Within DFT (r2SCAN), AlTi₂V in Fm-3m, no. 225 is found to have a formation energy of -0.27 eV per atom.

GaLa₃P₄ in P2/m, no. 10 was studied in r²SCAN+rVV10, where its formation energy equals -1.36 eV per atom.

Within DFT (r2SCAN), Ge₂VZr in P2₁/m, no. 11 is found to have a formation energy of -0.47 eV per atom.

Within r²SCAN+rVV10, W2S3 in P21/m (no spin) is found to have a formation energy of -0.62 eV per atom.

Within DFT (r2SCAN), CaCoInSiV₄ in Pmma, no. 51 is found to have a formation energy of -0.39 eV per atom.

Within r²SCAN+rVV10, CmPS₃ in P-1, no. 2 is found to have a formation energy of -1.20 eV per atom.

HTB-FeF3 in Cmcm was studied in DFT (r2SCAN), where its formation energy equals -2.60 eV per atom. Experimentally, FeF3 (trigonal, R-3c) has a formation enthalpy of -1042 kJ/mol.

Within DFT (r2SCAN), B₄K₆Nb₃O₂₄Os₃ in C2/m, no. 12 is found to have a formation energy of -2.17 eV per atom.

H₂MgMn₂Na₂P₂ in Cmce, no. 64 was studied in DFT (r2SCAN), where its formation energy equals -0.57 eV per atom.

Within r²SCANh, B₃Li₂NO₄ in Cmc2₁, no. 36 is found to have a formation energy of -2.27 eV per atom.

Within r²SCAN+rVV10, Y3CuAs2O2 in Cmmm is found to have a formation energy of -2.15 eV per atom.

Within DFT (r2SCAN), Co₃Ni in Pm-3n, no. 223 is found to have a formation energy of 0.09 eV per atom.

Cu₃GaO₆ in C2/m, no. 12 was studied in DFT (r2SCAN), where its formation energy equals -0.84 eV per atom.

YNiRuIrPdZn in P4/nmm was studied in DFT (r2SCAN), where its formation energy equals -0.23 eV per atom.

Within DFT (r2SCAN), AlF₂MgO₄P in Pna2₁, no. 33 is found to have a formation energy of -3.17 eV per atom.

Within r²SCAN+rVV10, Ge₃MoP₅ in P-3, no. 147 is found to have a formation energy of -0.14 eV per atom.

Within DFT (r2SCAN), Au₃LaZn₅ in P4/nmm, no. 129 is found to have a formation energy of -0.40 eV per atom.

Li3HTeO5 in P-1 was studied in DFT (r2SCAN), where its formation energy equals -1.66 eV per atom.

In₂O₆SnZn in Pcca, no. 54 was studied in r²SCAN+rVV10, where its formation energy equals -1.85 eV per atom.

CrMoN₅Sc₂ in P3m1, no. 156 was studied in DFT (r2SCAN), where its formation energy equals -1.26 eV per atom.

Within DFT (r2SCAN), Ti2V5Al in P4/mmm is found to have a formation energy of -0.18 eV per atom.

ordered Sn₀.₂₅Ge₀.₅Si₀.₂₅ in P-4m2, no. 115 was studied in DFT (r2SCAN), where its formation energy equals 0.07 eV per atom.

LaF2 in I4/mmm was studied in DFT (r2SCAN), where its formation energy equals -3.79 eV per atom.

Within DFT (r2SCAN), F₈HfLi₄ in Pnma, no. 62 is found to have a formation energy of -3.55 eV per atom.